DFT results

We ran r2SCAN+rVV10 on a surface Hf atom (bonded to 3 O and 4 F, and to S of the adsorbate; 2.1 Å below the adsorbate-free surface's top heavy atom) beside intact adsorbed BuSH on HfO<sub>2</sub>(-111) (monoclinic, fluorinated, F coverage 18.3 nm⁻²) (coverage 0.76 per nm²) (remark: the surface is metastable, as it has a lower form; a bond of the surface opens) and found that its smallest bonded Hf–O distance is 1.95 Å, its d<sub>max</sub>(Hf–O) is 2.28 Å, its smallest bonded Hf–F distance is 2.05 Å, its d<sub>max</sub>(Hf–F) is 2.37 Å and its surface–adsorbate Hf–S bond length is 2.90 Å.